Simulation summary

crystal  symmetry  theory  result
Ca1 Pd9 Sn2  P4/mmm  DFT-r2SCAN  unscreened Drude plasma energy 2.98 eV; smallest eigenvalue of the unscreened plasma frequency tensor 2.79 eV; −Re(ε)/Im(ε) at a wavelength of 633 nm 0.31; solar-weighted absorptance of an optically thick sample 38 %; daylight transmittance of a 10 nm film 20 %; bandwidth of hyperbolic dispersion 0.00 eV
ScMnCu4  F-43m  DFT-r2SCAN  unscreened Drude plasma energy 4.94 eV; lowest bulk plasmon energy 11.44 eV; −Re(ε)/Im(ε) at a wavelength of 633 nm 0.27; solar-weighted absorptance of an optically thick sample 38 %; daylight transmittance of a 10 nm film 29 %; avg. Im ε_inter for λ from 800 to 2500 nm 28
Ni1 Sb7 Zr3  Pnma  DFT-r2SCAN  unscreened Drude plasma energy 2.04 eV; smallest eigenvalue of the unscreened plasma frequency tensor 0.82 eV; lowest bulk plasmon energy 16.95 eV; solar-weighted absorptance of an optically thick sample 44 %; daylight transmittance of a 10 nm film 18 %; bandwidth of hyperbolic dispersion 0.00 eV
Cu2Au8Sn  Cmmm  DFT-r2SCAN  unscreened Drude plasma energy 5.89 eV; smallest eigenvalue of the unscreened plasma frequency tensor 5.39 eV; −Re(ε)/Im(ε) at a wavelength of 633 nm 0.88; solar-weighted absorptance of an optically thick sample 27 %; daylight transmittance of a 10 nm film 32 %; bandwidth of hyperbolic dispersion 0.00 eV
Zr2Ru12Si7  P-6  DFT-r2SCAN  unscreened Drude plasma energy 2.02 eV; smallest eigenvalue of the unscreened plasma frequency tensor 1.11 eV; lowest bulk plasmon energy 22.33 eV; solar-weighted absorptance of an optically thick sample 40 %; daylight transmittance of a 10 nm film 17 %; bandwidth of hyperbolic dispersion 0.00 eV
Mg6Ga2Al  C2/m  DFT-r2SCAN  unscreened Drude plasma energy 7.32 eV; smallest eigenvalue of the unscreened plasma frequency tensor 7.04 eV; lowest bulk plasmon energy 12.52 eV; −Re(ε)/Im(ε) at a wavelength of 633 nm 1.6; solar-weighted absorptance of an optically thick sample 15 %; daylight transmittance of a 10 nm film 15 %
Yb1 Zn13  Fm-3c  DFT-r2SCAN  unscreened Drude plasma energy 3.53 eV; lowest bulk plasmon energy 11.72 eV; −Re(ε)/Im(ε) at a wavelength of 633 nm 0.08; solar-weighted absorptance of an optically thick sample 32 %; daylight transmittance of a 10 nm film 9 %; avg. Im ε_inter for λ from 800 to 2500 nm 52
B2 Lu1 Os3  P6/mmm  DFT-r2SCAN  unscreened Drude plasma energy 4.58 eV; smallest eigenvalue of the unscreened plasma frequency tensor 4.01 eV; lowest bulk plasmon energy 1.78 eV; transparency window width above the plasmon energy 0.00 eV; −Re(ε)/Im(ε) at a wavelength of 633 nm 0.82; solar-weighted absorptance of an optically thick sample 37 %
Ir1 Mn1 Ni6  P4/mmm  DFT-r2SCAN  unscreened Drude plasma energy 5.47 eV; −Re(ε)/Im(ε) at a wavelength of 633 nm 0.37; solar-weighted absorptance of an optically thick sample 32 %; daylight transmittance of a 10 nm film 17 %; bandwidth of hyperbolic dispersion 0.00 eV; avg. Im ε_inter for λ from 800 to 2500 nm 46
VNiRuGa  F-43m  DFT-r2SCAN  unscreened Drude plasma energy 1.56 eV; lowest bulk plasmon energy 16.25 eV; solar-weighted absorptance of an optically thick sample 45 %; daylight transmittance of a 10 nm film 17 %; avg. Im ε_inter for λ from 800 to 2500 nm 35
Au2 La1 Sr1  P4/mmm  DFT-r2SCAN  unscreened Drude plasma energy 4.83 eV; smallest eigenvalue of the unscreened plasma frequency tensor 4.46 eV; lowest bulk plasmon energy 2.80 eV; transparency window width above the plasmon energy 0.00 eV; −Re(ε)/Im(ε) at a wavelength of 633 nm 0.70; solar-weighted absorptance of an optically thick sample 38 %
Ba5 La1 Pd4  C2/m  DFT-r2SCAN  unscreened Drude plasma energy 2.33 eV; smallest eigenvalue of the unscreened plasma frequency tensor 2.28 eV; lowest bulk plasmon energy 6.58 eV; −Re(ε)/Im(ε) at a wavelength of 633 nm 0.05; solar-weighted absorptance of an optically thick sample 52 %; daylight transmittance of a 10 nm film 42 %